We ran PBEsol on the band of the O-H stretch of weakly hydrogen-bonded OH bonded to two La (one mode per cell) at the reacting site before the step O-H* + HfCl4 → O-HfCl3* + HCl on hydroxylated hexagonal La<sub>2</sub>O<sub>3</sub>(0001) surface with 10.0 OH/nm² (1.2 nm² cell) (remark: one of several forms of this termination) and found that its ⟨d⟩ of the stretching bonds is 0.973 angstrom.
When interstitial hydrogen in amorphous indium tungsten oxide (In:W = 5:1) (165-atom sample no. 1) is calculated with HSE06 + transition-state theory with r2SCAN prefactors (remark: a learned potential made the glass; the activation energy is too high, to judge by measurements on In-Ga-Zn oxides), the activation energy E<sub>a</sub> for diffusion of the defect with charge +1 between 100 and 400 °C is 1.31 eV and the log D<sub>0</sub> (base 10, D<sub>0</sub> in cm²/s) from the Arrhenius relation D = D<sub>0</sub> exp(-E<sub>a</sub>/kT), q = +1, 100 to 400 °C is -1.3.
We ran transition-state theory on r2SCAN+rVV10 with PBEsol's prefactor on an isolated Mg adatom on Mo(100) (remark: this method missed its lab check on barriers; the slab's magnetism may be an artefact) and found that its hop frequency per pathway in the easiest direction at 25 °C is 110000 s⁻¹, its hop frequency per pathway in the easiest direction at 100 °C is 3.9e+06 s⁻¹, its hop frequency per pathway in the easiest direction at 250 °C is 2.3e+08 s⁻¹ and its hop frequency per pathway in the easiest direction at 400 °C is 2.2e+09 s⁻¹.
When an ordered monolayer of the sulfonic acid C12H26O3S (R-SO3H → RSO3* + H*, R = dodecyl, H* on a surface anion) on rutile GeO<sub>2</sub>, clean (110) surface is calculated with BEEF-vdW on rev-vdW-DF2 geometries (remark: not checked against measurements; sensitive to the slab's thickness; a small difference, which magnifies errors; at one density or more, not every molecule is bonded to the surface), the energy change per molecule added on taking the packing density from 3.74 to 4.20 per nm² (negative if energy is released) is -1.0 eV.
We ran transition-state theory on rev-vdW-DF2//r2SCAN+rVV10 on the reaction SiCl4 → SiCl3* + Cl* (dissociative adsorption) on clean aluminum (111) surface (1.10 nm² cell) (remark: r2SCAN+rVV10 missed its lab check on barriers) and found that its log₁₀ of the first-order rate constant for reaction from the adsorbed state, in s⁻¹, at 300 °C is 6.8 and its log₁₀ of the first-order rate constant for reaction from the adsorbed state, in s⁻¹, at 400 °C is 7.7.
When an O atom (bonded to 2 Ga and 1 Zn at 1.85 to 2.02 Å) (the higher in coupling of 2 such) in amorphous In-Ga-Zn-O (In:Ga:Zn = 1:3:6) (defect-free, quenched sample 5) is calculated with r2SCAN with semicore states (remark: such values missed their lab check; a learned potential made the glass), the oxygen-17 quadrupolar coupling C_Q is 5.15 MHz.
When a Ga atom (bonded to 4 O at 1.79 to 1.92 Å) in amorphous Ga2O3 (defect-free, quenched sample 7) is calculated with r2SCAN with semicore states (remark: such values missed their lab check; a learned potential made the glass), the gallium-71 quadrupolar coupling C_Q is -20.9 MHz.
When the point defect Mg<sub>Sn</sub> in rutile tin dioxide in P4<sub>2</sub>/mnm (net spin 2 μB at charge 0 and 1 μB at charge -1) is calculated with DD-r2SCAN, the configuration-coordinate difference ΔQ between the q = 0 and q = -1 equilibrium geometries is 3.15 amu^½ Å and the maximum ionic displacement between the 0 and -1 charge states is 0.18 angstrom.
When Hf<sub>Si</sub>–F<sub>O</sub> in alpha-quartz silica (charge 0, spin 1/2, about C1 symmetry, nucleus: O with 1 Si at 1.60 Å and 1 Hf at 1.92 Å, 3.55 Å from the atom with the most spin) is calculated with HSE06 (remark: this charge is never the stable one), the ¹⁷O Fermi contact term is -9.38 MHz, the ¹⁷O anisotropic HFCC A<sub>aniso</sub> (A∥ = A<sub>iso</sub> + 2A_aniso) is -1.53 MHz, the e²qQ/h for ¹⁷O is -3.13 MHz, the quadrupole asymmetry parameter is 0.18, the site spin magnetisation (Voronoi-cell integration) is 0.026 electrons and the PAW-sphere s spin population of the atom is 0.001 electrons.
When S on C's site next to a vacancy of C in C in Fd-3m (net spin 0 μB at charge 0 and 1 μB at charge -1) is calculated with HSE06 (remark: such energies were too low in their lab check), the vertical emission energy for radiative capture of an electron by the defect in charge state 0 is 1.44 eV, the E<sub>opt</sub> (vertical), electron photoionization to the conduction band from charge -1 is 1.86 eV, the vertical PL energy, valence band hole captured by the defect at q = -1 is 3.43 eV and the vertical optical transition energy for hole ionization at q = 0 is 3.86 eV.
We ran HSE06 on r2SCAN geometries on an O atom (bonded to 3 In and 2 Zn; 2.79 Å from the defect) at an O vacancy (charge +2; the missing O was bonded to 3 In; nearest metals In at 1.9 Å, In at 2.2 Å, In at 2.5 Å, In at 3.0 Å and In at 3.2 Å) in amorphous In-Zn-O with In:Zn = 2:1 (remark: such values missed their lab check; a learned potential made the glass) and found that its oxygen-17 quadrupolar coupling C_Q is -2.25 MHz.
We ran r2SCAN+rVV10 on a single Ag adatom on monolayer 1T-PtS2 (remark: this method missed its lab check on barriers; may depend on the cell and k-mesh) and found that its adatom migration barrier for hopping in the most favorable direction is 0.216 eV.
When electron-impact ionization of gaseous SbCl<sub>3</sub>(py) releasing the atomic ion Cl⁺ and leaving neutral SbCl<sub>2</sub>(py), with 2 outgoing electrons (py: pyridine) is calculated with B2GP-PLYP-D3(BJ)//ωB97X-D3(BJ) (remark: not checked against measurements), the E<sub>th</sub> (thermochemical, 0 K) is 16.32 eV.
When the step NiCl<sub>2</sub>* → NiCl* + Cl* on Cl-precovered NiSi(111) (Ni/Si termination, 6.9 Cl nm⁻²) (1.16 nm² cell) is calculated with r2SCAN+rVV10//rev-vdW-DF2 (remark: this method puts whole depositions too far uphill; the layer rearranges into a higher form than its reference, and a lower one may exist), the reaction energy with each species adsorbed separately is -0.44 eV.
We ran optB88-vdW//rev-vdW-DF2 on Rh(acac)(CO)<sub>2</sub> adsorbed on H-precovered Rh(211) (11.2 H/nm²) (1.78 nm² cell, acac: acetylacetonate) (remark: the same calculation in rev-vdW-DF2 missed its lab check on clean surfaces) and found that its energy of adsorption (negative = exothermic) is -2.86 eV.
We ran DD-PBE0 on HSE06 geometries on the point defect Re<sub>Ga</sub> in IGZO in P2/m (Ga and Zn ordered in rows, charge +2, spin 1, about Cs symmetry, nucleus: In with 6 O at 2.13 to 2.25 Å, 3.69 Å from the atom with the most spin, mean of 2 alike) (remark: the isotropic part lacks core polarization) and found that its A<sub>iso</sub>(¹¹⁵In) is 28.8 MHz and its anisotropic ¹¹⁵In hyperfine interaction constant b (A∥ = a + 2b) is 2.07 MHz.
When the ligand transfer F* + AlCl(CH3)2 → Cl* + AlF(CH3)2, which hands Cl to the added Zn atom (originally bonded to 5 F) on ZnF<sub>2</sub>(110) with a single ZnF<sub>2</sub> unit added (1.65 nm² cell) is calculated with r2SCAN+rVV10, the QTAIM charge of the reacting Zn atom in the transition state is 1.39 e, the QTAIM charge of the reacting F atom in the transition state is -0.87 e, the QTAIM charge of the reacting Al atom in the transition state is 2.42 e and the QTAIM charge of the reacting Cl atom in the transition state is -0.64 e.
When an O atom (bonded to 2 In and 2 Zn; 3.98 Å from the defect) at an O vacancy holding one H (charge +1; as H on metal; the missing O was bonded to 2 In and 1 Ga; nearest metals In at 2.0 Å, Ga at 2.0 Å, In at 2.1 Å, Ga at 3.2 Å and Zn at 3.6 Å) in amorphous In-Ga-Zn oxide (In:Ga:Zn = 2:1:2) is calculated with LAK on r2SCAN geometries (remark: such values missed their lab check; a learned potential made the glass; includes a lasting rearrangement of the glass), the oxygen-17 quadrupolar coupling C_Q is 2.80 MHz.
When the point defect Gd<sub>Ga</sub> in Ga<sub>3</sub>AlP<sub>4</sub> in P-43m (an ordered alloy) is calculated with DD-RSH-CAM, the Gd–P nearest-neighbour bond length for charge 0 is 2.64 angstrom and the Gd displacement from the ideal lattice site, charge state 0 is 0.05 angstrom.
We ran LAK on r2SCAN geometries on an H atom (neighbours In at 1.94 Å (which has 5 O), In at 2.08 Å (4 O); nearest O at 2.59 and 2.65 Å) at an O vacancy holding one H (charge 0; as H on metal; the missing O was bonded to 3 In; nearest metals In at 2.0 Å, In at 2.1 Å, Ga at 2.4 Å, In at 2.6 Å and Ga at 3.1 Å) in amorphous In-Ga-Zn oxide (In:Ga:Zn = 2:3:1) (remark: not checked against measurements; a learned potential made the glass; it may ionize in a larger cell; this form is never the stable one in HSE06) and found that its A<sub>iso</sub>(¹H) is 42.3 MHz, its weakest principal hyperfine coupling to the hydrogen-1 nucleus is 36.4 MHz, its principal value of A(¹H) with the second-largest magnitude is 37.5 MHz and its ¹H hyperfine interaction along the principal axis of strongest coupling is 53.1 MHz.
When the reaction Ru(CH3)Cp(CO)2* → RuCp(CO)2* + CH3* on Ru(0001) precovered with 6.3 CH3 per nm² (1.59 nm² cell) is calculated with RPBE//rev-vdW-DF2 (remark: the layer rearranges into a higher form than its reference, and a lower one may exist; the search may have missed a lower arrangement of the layer; any barrier to entering the layer is left out), the transition-state energy relative to the gas-phase reactant is 2.58 eV.
We ran r2SCAN ΔSCF on an In atom (with a share of the trapped electrons; neighbours O at 2.10, 2.13, 2.30 and 2.34 Å; nearest metal In at 3.08 Å; 1.76 Å from the defect) at an O vacancy (charge 0; the missing O was bonded to 4 In; nearest metals In at 1.8 Å, In at 2.0 Å, In at 2.4 Å, In at 2.7 Å and In at 3.6 Å) in amorphous In-Ga-Zn-O (In:Ga:Zn = 4:1:1) (remark: not checked against measurements; a learned potential made the glass; it may ionize in a larger cell) and found that its XPS chemical shift ΔE<sub>b</sub> of the In 3d level relative to its mean in the defect-free film is -0.54 eV.
We ran HISS on H<sub>i</sub>–N<sub>O</sub> in c-indium oxide (net spin 1 μB at charge +1 and 0 μB at charge 0, in a metastable form at charge +1) (remark: one charge is never the lowest (negative U)) and found that its configuration-coordinate difference ΔQ between the q = +1 and q = 0 equilibrium geometries is 2.75 amu^½ Å and its maximum ionic displacement between the +1 and 0 charge states is 0.15 angstrom.
When the band of the S-C stretch of CH2 bonded to C and S (one mode per cell) at the reacting site after the step EtSH → SEt* + H* (EtSH dissociates at a bond to H) on bare W(110) (1.1 nm² cell) is calculated with r2SCAN+rVV10 (remark: the product may have lower forms), the ⟨d⟩ of the stretching bonds is 1.849 angstrom and the Cartesian interatomic force constant along the bond is 7.2 eV/Å².
We ran r²SCAN on an O atom (bonded to 1 Ga and 2 Zn; 2.65 Å from the defect) at an O vacancy holding one H (charge +1; as H on metal; the missing O was bonded to 1 Ga and 3 Zn; nearest metals Zn at 1.7 Å, Zn at 2.1 Å, Zn at 2.2 Å, Ga at 3.0 Å and Zn at 3.4 Å) in amorphous Ga-Zn oxide (Ga:Zn = 1:5) (remark: such values missed their lab check; a learned potential made the glass) and found that its oxygen-17 quadrupolar coupling C_Q is 4.46 MHz and its η (EFG) is 0.81.
We ran r²SCAN on the point defect In<sub>Si</sub> in 4H-silicon carbide (on the hexagonal site of Si, net spin 1 μB at charge 0 and 0 μB at charge -1) (remark: from an extrapolated curve; such values missed their lab check) and found that its reorganisation energy λ for q = 0, starting at the q = -1 equilibrium geometry is 0.13 eV and its Huang–Rhys factor in charge state 0, starting from the geometry of charge state -1 is 1.5.
When a wurtzite Al<sub>0.67</sub>Sc<sub>0.33</sub>N(0001) film sandwiched between Ti-terminated TiN(111) electrodes under short-circuit conditions (8 cation planes thick, ordered alloy with zigzag chains of the rarer cation, rock-salt TiN strained to fit the film, abrupt single-domain model, with 1/3 H added for each outermost cation at its top interface, polarized toward the top interface) is calculated with PBEsol on r2SCAN+rVV10 geometries (remark: not checked against measurements; the electrode is strained by up to 5.6%), the electric field in the film perpendicular to the interfaces (positive in the polarisation direction) is 4.0 MV/cm.
When an ordered monolayer of the sulfonic acid C10H5F17O3S (R-SO3H → RSO3* + H*, R = 1H,1H,2H,2H-perfluorodecyl, H* on a surface anion) on clean monoclinic HfO<sub>2</sub>(001) (2.53 molecules per nm², 2 per cell) is calculated with rev-vdW-DF2 (remark: this kind of calculation missed its lab check; such changes were mostly too negative; the surface may rebuild to a lower form; includes a rearrangement of the surface), the Φ<sub>coated</sub> − Φ<sub>uncoated</sub> (step in E<sub>vac</sub> at zero band bending) is -0.54 eV.
We ran rev-vdW-DF2 on Ru(CO)<sub>4</sub>* → Ru(CO)<sub>3</sub>* + CO* on Ru-precovered, Al-terminated RuAl(100) (22.3 Ru/nm²) (1.07 nm² cell) (remark: the layer has a lower arrangement that the search missed; the layer rearranges into a lower form than its reference; the layer is metastable) and found that its Ru-C bond length in the transition state (breaking bond) is 2.44 angstrom, its absolute value of the transition-state imaginary frequency, frozen slab is 116 cm^-1, its net atomic Bader charges summed over the adsorbate in the transition state is -0.85 e and its change in forward activation energy on including zero-point energy is 0.00 eV.
When an O atom (bonded to 1 In and 2 Ga; 3.81 Å from the defect) at interstitial H (charge -1; as H on metal; nearest metals Ga at 1.5 Å, Ga at 2.2 Å, Ga at 2.6 Å, Ga at 3.2 Å and Ga at 3.3 Å) in amorphous In-Ga oxide (In:Ga = 1:5) is calculated with r²SCAN (remark: not checked against measurements; a learned potential made the glass; usually not the lowest form at this charge; without the cell's charged background, about 0.2 eV higher per unit of positive charge; with the core hole its sign may differ), the O 1s XPS binding energy shift (initial-state approximation) referenced to the mean of all O sites in the defect-free film is 0.14 eV and the ΔE<sub>B</sub>(O 1s, initial state) with respect to the same site in the defect-free cell is 0.03 eV.
We ran r²SCAN on near-interface oxygen vacancy in a-ZrO<sub>2</sub>/a-SiO<sub>2</sub> (1.3 Å into the amorphous ZrO2 from interface 2, at a site bonded to 3 Zr) (remark: one site in one model; shallow levels aren't counted; the defect moves or rebonds away from this site; a nearby site is lower; a lower state of another sort isn't counted; a lower structure may be missing) and found that its equilibrium charge state for E<sub>F</sub> = E<sub>VBM</sub> of a-ZrO<sub>2</sub> is 2 e and its q at E<sub>F</sub> = E<sub>CBM</sub> of amorphous ZrO<sub>2</sub> is 0.00 e.
We ran r2SCAN+rVV10 on MgCp2 adsorbed on bare GaN(10-10) (coverage 1.01 per nm², intact) (remark: partly dissociated, with a bond stretched by over 18%) and found that its surface preparation energy (distortion to the adsorption geometry) is 1.08 eV, its E<sub>def</sub>(adsorbate) is 3.00 eV, its interaction energy of the deformed adsorbate and surface is -7.09 eV and its nonlocal dispersion component of E<sub>ads</sub> is -0.79 eV.